First-principles data

With r2SCAN, we obtain for the carbon–tellurium complex (CSi–TeSi) in Si (charge 0, C3v symmetry, local vibrational mode: the only one, 2-fold degenerate) a vibrational frequency in the harmonic approximation of 775 cm^-1, a harmonic frequency calculated in the 64-atom host supercell with one k-point of 796 cm^-1 and a harmonic LVM frequency (defect carbon as ¹³C instead of ¹²C) of 751 cm^-1. Calculations on gaseous Ta(NtBu)H2⁻ (triplet, anion of: (tert-butylimido)dihydridotantalum) with ωB97X-D3(BJ) (remark: a ground state's spin is unsure) yield a zero-point vibrational energy (ZPVE) of 3.667 eV. With HSE06-D3(BJ)//r2SCAN+rVV10 with a CCSD(T) cluster correction, we obtain for the etch step (*O)2Si(OH)2 + H2O(g) → (*O)Si(OH)3 + *OH (H2O breaking the Si-O back bond; once the site has reacted with 1 H2O) on α-cristobalite SiO2(101) surface with 4.9 single silanols/nm² (1.63 nm² cell) (remark: r2SCAN+rVV10 missed its lab check on barriers; a higher saddle may lie on the way) a barrier height ΔE‡ above the adsorbed pre-reaction complex of 1.62 eV, a ΔE‡ measured from the separated reactants of 0.90 eV and a reverse barrier of 1.02 eV. With PBE0-D3(BJ), we obtain for gaseous LaCl3(NH2Me) a distance from the central La to the ligand Cl atom of 2.610 angstrom, a distance from the central La to the ligand N atom of 2.582 angstrom, an intrinsic atomic orbital (IAO) charge of the central La atom of 1.13 e and a Bader partial charge on the La centre of 2.10 e. With TASK on r2SCAN+rVV10 geometries, we obtain for a shorted capacitor of polar (Pca21) Hf0.5Zr0.5O2 (111) between Ru(0001) electrodes (6 cation planes thick, ordered alloy, at +1% biaxial strain, hcp Ru strained to fit the film, abrupt single-domain model, polarization counted from cubic fluorite) (remark: the same calculation in HSE06 missed its lab check) an n-type Schottky barrier with polarisation pointing away from the interface of 2.20 eV, a Φn (P pointing toward the interface) of 2.40 eV, a hole Schottky barrier height with polarization pointing away from the interface of 3.08 eV and a hole Schottky barrier height with polarization pointing toward the interface of 2.88 eV. Calculations on adsorbed Al cluster of size n = 6 on Rh(111) (lowest flat-lying form) with PBEsol yield a shortest Al-Al internuclear distance in the cluster of 2.76 angstrom, a min. distance to a surface rhodium atom of 2.40 angstrom, a Σq_Bader over the cluster atoms of 6.66 e, a Σm_Hirshfeld over the cluster atoms (spin only) of 0.0 μ_B and a cluster/support interaction energy with the isolated cluster kept at its adsorbed geometry (positive for attraction) of 18.25 eV. Calculations on a free-standing (101) film of 6 cation layers cut from polar orthorhombic (Pmn21) HfO2 (indexed on a 3.4 × 5.1 × 3.8 Å cell, 1×2 cell, with 1 × (O²⁻ added on the positive face and O²⁻ taken off on the negative face) per 52 Å² cell) with one-shot HSE06 on r2SCAN+rVV10 orbitals and geometries (remark: not checked against measurements; includes the effect of the field from its faces' net charge; it may have no barrier to the lower form; rough, as the bare film leaves this phase; only metastable) yield a total-energy difference from the pristine slab per charge pair introduced at the surfaces (negative = stabilizing) of 4.157 eV. With ωB97M-V/C-PCM//B3LYP-D4, we obtain for the cleavage of the B–O bond in the borosilicate glass model cluster B(OH)2–OSi(OH)3 by aqueous HF in the presence of H3O⁺ (3 further explicit waters, etchant at 1 mol/L, its parts already together, an alternative to the lowest path found, associative path) (remark: this method missed its lab check) a largest free energy barrier at 25 °C measured from the reactants or any preceding minimum of 44.9 kJ/mol. With r2SCAN+rVV10, we obtain for the polar Pca2₁ phase of HfO2 with 3.12 cat.% Co and compensating vacancies on 1.56% of O sites (stress-free, one quasi-random Hf31CoO63 cell, uniform polarization reversal through the tetragonal structure) (remark: not checked against measurements) a transition-state energy for polarization switching, relative to the initial polar state of 67.1 meV per formula unit, a ΔE between final and initial polarization states, E_final − E_initial, with dopants kept on their original sites of 9.9 meV per formula unit and a Psp (half the switching charge along c) of 50.2 μC/cm². Calculations on the gas-phase reaction Ru(CH2CHCH2)2(cod) → Ru(CH2CHCH2)(cod) + CH2CHCH2 (cod: 1,5-cyclooctadiene) with a collision-limit estimate on ωB97M-V//PBE0-D3(BJ) with Lindemann falloff (remark: not checked against measurements; unsure, as CCSD(T) disagrees) yield a log k upper limit (base 10, k in s⁻¹) at 300 °C and 100 Pa N2 of -0.7. With PBE0-D4//rev-vdW-DF2, we obtain for the sublimation 2 Al(C7H18N2)H3(s) → Al2C14H42N4(g) (C7H18N2 has SMILES CN(C)CCCN(C)C) (chain structure, space group Pbca, 8 formula units per primitive cell) (remark: the same calculation in rev-vdW-DF2 missed its lab check on differences between like compounds) a static energy of sublimation ΔE_sub, phonons and molecular vibrations excluded of 148.4 kJ/mol and an estimated sublimation enthalpy ΔH_sub at 298 K (static ΔE_sub − 2RT) of 143.4 kJ/mol. Calculations on the reaction Si-N + HBr → Si-Br + H-N of one molecule with one Si-N bond in hydrogenated amorphous silicon carbon nitride (SiCN:H) with 39 at.% H (model composition Si36N22C28H54) (lowest found in a search over such bonds) with PBE0-D3(BJ) on r2SCAN+rVV10 geometries (remark: the same calculation in r2SCAN+rVV10 missed its lab check on reaction energies; the glass is a bond-switching model) yield a reaction energy relative to the gas-phase molecule and the pristine glass (negative = exothermic) of -1.72 eV.